Calculated properties

crystal; space group; theory; remark; result
BaScSe2F; P4/mmm; HSE06 + spin-orbit coupling; -; Seebeck tensor component S_cc at 900 K without doping 155 μV/K
Ge/Si₀.₄₀₆₂₅Ge₀.₅Sn₀.₀₉₃₇₅ interface on Ge(001); -; HSE06 + spin-orbit coupling; the electron barrier from the first layer into the second missed its lab check; "conduction band offset (Si₀.₄₀₆₂₅Ge₀.₅Sn₀.₀₉₃₇₅ relative to Ge) -0.058 eV; valence band offset (Ge relative to Si₀.₄₀₆₂₅Ge₀.₅Sn₀.₀₉₃₇₅) 0.205 eV; calculated bandgap of Si₀.₄₀₆₂₅Ge₀.₅Sn₀.₀₉₃₇₅ 0.863 eV"